Task: estimate the r2SCAN result for cubic KSrIrTaO₆ (F4̄3m).
Answer: largest atomic magnetic moment 0.44 μ_B, μ_0M_s 0.09 T, magnitude of the spin polarization at the Fermi level 87 % and E(lowest non-FM order) − E(FM) 20 meV per magnetic atom